DFT results

FeRaO$_{3}$ (space group R3m) was studied in r2SCAN+U, where its maximum local spin magnetic moment μ$_{spin}$ within a sphere equals 3.81 Bohr magnetons.
Within DFT-r2SCAN, BaMgSi2 (space group Pnma) is found to have a Ba 5d contribution to N(E$_{F}$) in states per eV per Ba atom of 0.25 and a Si 3p contribution to N(E$_{F}$) in states per eV per Si atom of 0.18.
Within DFT-r2SCAN, Y6ZnSn2 (space group P-62m) is found to have a calculated E$_{g}$^SOC of 0.00 eV.
Sn$_{2}$GaCsF$_{8}$ (space group P$\bar{1}$) was studied in r2SCAN shifted to the HSE06 gap, where its refractive index in the long-wavelength limit equals 1.67, its ε$_{inf}$ equals 2.80, its RI at 589 nm equals 1.72, its Δn (long-wavelength limit) equals 0.210, its Δn at 589 nm equals 0.273 and its Abbe no. equals 19.
Within r2SCAN+rVV10, La$_{5}$CaTe$_{8}$ (space group I$\bar{4}$) is found to have a cell volume per atom of 32.1 Å³ per atom.
Within DFT-r2SCAN, AuPtY$_{2}$ (space group Fm$\bar{3}$m) is found to have a number of electrons in occupied 4d states per Y atom of 2.1, a normalized first moment of the occupied Y 4d projected density of states about E$_{F}$ of -2.83 eV, a number of electrons in occupied 5d states per Pt atom of 9.0, a normalized first moment of the occupied Pt 5d projected density of states about E$_{F}$ of -3.34 eV, a number of electrons in occupied 5d states per Au atom of 9.6 and a normalized first moment of the occupied Au 5d projected density of states about E$_{F}$ of -5.25 eV.
Within DFT-HSE06, Ni$_{6}$OF$_{11}$ (space group Cm) is found to have a maximum absolute local magnetic moment on Ni (atomic-sphere integration) of 1.80 Bohr magnetons and a maximum absolute local magnetic moment on O (atomic-sphere integration) of 0.81 Bohr magnetons.
Within r2SCAN+rVV10, C$_{24}$H$_{26}$N$_{6}$O$_{4}$ (space group P$\bar{1}$) is found to have an effective mass of conduction electrons along a direction inclined 5° to the reciprocal lattice vector a* of 4.1 m_0, an electron effective mass m$_{e}$* (24° off the b-axis) of 12 m_0 and an effective mass m$_{n}$* for electrons 10° away from [01$\bar{1}$] of 18 m_0.
Within r2SCAN+U, SrV(BO3)2 (space group P-1) is found to have an average Bader charge of Sr of 1.70 e, an average Bader charge of V of 2.31 e, an average Bader charge of B of 2.42 e and an average Bader charge of O of -1.47 e.
Bi4Ta2O11 (space group P-1) was studied in DFT-r2SCAN, where its elastic stiffness constant C$_{44}$ equals 30.9 GPa, its elastic stiffness constant C$_{55}$ equals 36.1 GPa, its elastic stiffness constant C$_{66}$ equals 68.1 GPa, its elastic stiffness constant C$_{14}$ equals -4.7 GPa, its elastic stiffness constant C$_{15}$ equals -13.2 GPa and its elastic stiffness constant C$_{16}$ equals 0.3 GPa.
Nb2FePt (space group P4/mmm) was studied in DFT-r2SCAN, where its site-resolved magnetic moment (Nb) equals -0.12 Bohr magnetons, its site-resolved magnetic moment (Fe) equals 1.93 Bohr magnetons and its site-resolved magnetic moment (Pt) equals -0.06 Bohr magnetons.
UGeSe (space group I4/mmm) was studied in DFT-HSE06, where its calculated energy gap equals 0.00 eV.
Cd$_{2}$Li$_{2}$CsCl$_{7}$ (space group I4/mmm) was studied in r2SCAN+rVV10, where its density-of-states mass of conduction electrons equals 0.60 m_0, its conduction-band effective DOS at 300 K equals 1.2e+19 per cm³, its CB1–CB2 separation equals 1.22 eV, its hole effective mass m$_{p}$* equals 1.8 m_0, its valence band DOS mass equals 6.6 m_0 and its valence band effective density of states N$_{v}$ at 300 K equals 4.2e+20 per cm³.
Al$_{2}$Th$_{3}$ (space group P4/mbm) was studied in DFT-r2SCAN, where its heat of formation equals -0.25 eV atom⁻¹.
schmitterite (uranyl tellurite) was studied in r2SCAN+rVV10, where its number of electrons in occupied 6d states per U atom equals 1.6, its VBM-referenced center of mass of the occupied U 6d partial DOS equals -3.39 eV, its number of electrons in occupied 5f states per U atom equals 2.6, its VBM-referenced center of mass of the occupied U 5f partial DOS equals -1.82 eV, its number of electrons in occupied 5s states per Te atom equals 1.4 and its VBM-referenced center of mass of the occupied Te 5s partial DOS equals -7.94 eV.
Within r2SCAN+rVV10, AgRb$_{3}$Te$_{2}$ (space group R$\bar{3}$c) is found to have an effective mass of electrons of 0.33 m_0.